Calculated properties

Calculations on intermetallic Ca2NiCu (#38) with MACE-MPA-0 (machine-learned potential) yield an energy of formation of -0.1 eV per atom.
Calculations on intermetallic Ag3Al (#194) with AM05 (remark: doubtful: it includes the strain energy of another functional's geometry) yield an energy of formation of -0.1 eV per atom.
Calculations on In4S3SeTe2 (R3m) with rVV10 yield an energy of formation of -0.4 eV per atom.
Calculations on LuScSe2O6F2 (#6) with r2SCAN+D3(BJ)-ATM (remark: doubtful: it includes the strain energy of another functional's geometry) yield an energy of formation of -2.5 eV per atom.
With r2SCAN+SOC, we obtain for Ta6AgAu3 (Amm2) an energy of formation of -0.1 eV per atom.
Calculations on ordered Zn0.5Hg0.5Te (#156) with DFT-r2SCAN yield an energy of formation of -0.4 eV per atom.
Calculations on intermetallic LaSc2RhZn2 (#107) with WC (remark: doubtful: it includes the strain energy of another functional's geometry) yield an energy of formation of -0.4 eV per atom.
With DFT-PBEsol, we obtain for ordered CdS0.5Se0.25Te0.25 (#115) an energy of formation of -0.5 eV per atom.
Calculations on ScInO2 (P63/mmc) with DFT-PBEsol yield an energy of formation of -2.4 eV per atom.
With MACE-MPA-0 (machine-learned potential), we obtain for Sn3PbGe4Si4 (#1) an energy of formation of 0.1 eV per atom.
With DFT-PBEsol, we obtain for ZnZr2N (R-3m) an energy of formation of -1.1 eV per atom.
Calculations on rubidium potassium sodium antimonide (RbKNaSb) (#216) with DFT-r2SCAN yield an energy of formation of -0.5 eV per atom.
Calculations on ordered Ga0.8Al0.2As (#82) with DFT-r2SCAN yield an energy of formation of -0.5 eV per atom.
With DFT-HSE06, we obtain for SrZnO2 (Cmcm) an energy of formation of -2.2 eV per atom.
With DFT-HSE06, we obtain for HfTi3C2N2 (P4/mmm) (remark: doubtful: it includes the strain energy of another functional's geometry) an energy of formation of -1.4 eV per atom.
With DFT-r2SCAN, we obtain for intermetallic BaPt3Cu2 (#191) an energy of formation of -0.6 eV per atom.
Calculations on intermetallic Ca2Tl3Al (#8) with DFT-r2SCAN yield an energy of formation of -0.3 eV per atom.
Calculations on zirconium vanadium nitride (Zr3VN4) (#25) with DFT-HSE06 (remark: doubtful: it includes the strain energy of another functional's geometry) yield an energy of formation of -1.5 eV per atom.
With rev-vdW-DF2, we obtain for zinc titanium tin oxide (Zn2TiSnO6) (#146) (remark: doubtful: it includes the strain energy of another functional's geometry) an energy of formation of -2.1 eV per atom.
Calculations on barium gallium oxide (Ba3Ga4O9) (#166) with DFT-PBEsol yield an energy of formation of -2.2 eV per atom.
Calculations on thallium niobium selenide (Tl3NbSe4) (#217) with r2SCAN-L yield an energy of formation of -0.7 eV per atom.
Calculations on Sr2MnHgO2Se2 (#8) with DFT-r2SCAN yield an energy of formation of -1.8 eV per atom.
Calculations on intermetallic ZrRuCuZn (#47) with r2SCAN+rVV10 yield an energy of formation of -0.2 eV per atom.
Calculations on niobium tin platinum sulfide (NbSnPtS6) (#156) with HSE06+D3(BJ) yield an energy of formation of -0.7 eV per atom.
With DFT (LDA), we obtain for CuSnAsSe (#160) an energy of formation of -0.2 eV per atom.
With DFT-PBEsol, we obtain for In2B2PSb3 (#160) an energy of formation of 0.3 eV per atom.
Calculations on intermetallic Ta3Ga (#123) with DFT-r2SCAN yield an energy of formation of -0.2 eV per atom.
Calculations on ordered Hg0.6Cd0.4Se (#160) with optPBE-vdW yield an energy of formation of -0.3 eV per atom.
Calculations on intermetallic Hf3Sc3Ru4Ga2 (#139) with DFT-PBEsol yield an energy of formation of -0.7 eV per atom.
Calculations on intermetallic ZnSnBi2 (#160) with PET-MAD-S 1.6 (machine-learned potential) yield an energy of formation of 0.0 eV per atom.
With MS1, we obtain for calcium palladium zinc phosphide (Ca2PdZnP2) (#187) an energy of formation of -0.9 eV per atom.
Calculations on lead tin niobium oxide (Pb2SnNbO6) (#160) with SevenNet-l3i5 (machine-learned potential) yield an energy of formation of -1.6 eV per atom.